Q: What does CCSD(T)//ωB97X-D3(BJ) give for the gas-phase ligand redistribution reaction SiH(CH3)2(N(CH3)2) + AlH3 → SiH2(CH3)(N(CH3)2) + AlH2(CH3) (remark: not checked against measurements)?
A: The Δ‡H at 298 K (singlet PES, referenced to separated reactants) is 55.5 kJ mol⁻¹.